Simulation summary

Formula  Space group  System  Method  Remark  Result
AuCuGa  P3m1  -  r2SCAN meta-GGA  -  cell volume per atom 15.1 Å3/atom
ZnCdTe2  P-4m2  3 + 3 superlattice  DFT (PBEsol)  -  calculated electronic band gap 0.84 eV
GaIn3As2PSb  Pm  -  DFT (PBEsol)  -  E_form -0.13 eV atom⁻¹
Hf2CO  P4/mmm  -  DFT (PBEsol)  without LO-TO splitting  top zone-centre optical mode 551 cm-1
WZrS2Se2  P3m1  -  r²SCAN+rVV10  -  cell volume per atom 21.5 Å3/atom
Fe2GaC  C2/m  -  OFR2  not the ground state  near-Fermi-level density of states (DOS, window half-width ≈ 0.2 eV) 0.536 states/eV per atom; mean carrier speed at the Fermi energy 2.486 10⁵ m/s; DOS spin polarization near E_F -3.69 %; maximum local spin moment 1.220 μB
L12 TiCo3  -  +1.5% biaxial strain in the (001) plane, other dimensions held  SOGGA  without LO-TO splitting  top zone-centre optical mode 290 cm-1
Ni2GaZn  P63/mmc  -  vdW-DF2  -  near-Fermi-level density of states (DOS, window half-width ≈ 0.2 eV) 0.561 states/eV per atom
Ti2NbAu  P4/mmm  on the lattice of Zr2NbAu  WC  -  near-Fermi-level density of states (DOS, window half-width ≈ 0.2 eV) 1.297 states/eV per atom; mean carrier speed at the Fermi energy 2.790 10⁵ m/s
Sc3Ge  Pm-3m  -  DFT-LDA  -  E_form -0.49 eV atom⁻¹
HfRuNiAl  F-43m  -  r2SCAN meta-GGA  without LO-TO splitting  top zone-centre optical mode 285 cm-1
InAl3P4  Amm2  on the lattice of InAl3As4  HSE06 hybrid DFT  -  calculated lowest direct band-gap energy E_dir 2.312 eV
LaPdAuZn  R3m  -  MS1  -  near-Fermi-level density of states (DOS, window half-width ≈ 0.2 eV) 0.500 states/eV per atom; mean carrier speed at the Fermi energy 5.774 10⁵ m/s
Cs2LiAgThO4  Cm  -  r2SCAN meta-GGA  -  lowest q = 0 optical phonon frequency ν_opt (minus sign if imaginary) 48.36 cm-1
TiHfZn4  F-43m  -  MACE-MPA-0 (machine-learned potential)  without LO-TO splitting  top zone-centre optical mode 247 cm-1
Ta3WCo2  Fmm2  -0.75% biaxial strain in the (001) plane  MACE-MPA-0 (machine-learned potential)  -  E(ε) − E(0) 1.614 meV per atom; mean in-plane stress σ_∥ (positive = tensile) -2.288 GPa